Computed values

Formula & Symmetry & System & Method & Result \\
\hline
MoWNbS6 & Cm, no. 8 & two-dimensional crystal, number of layers: 1 & vdW-DF-C09 & DOS near EF (about ±0.2 eV) 0.364 states/eV per atom \\
MnCo2Au & Pmm2 & (110) surface, 6.4 Å film & DFT-PBE & average nearest-neighbor distance 2.449 Å; slab thickness d between the centres of the outermost atoms 4.504 Å; minimum interatomic distance 2.299 Å \\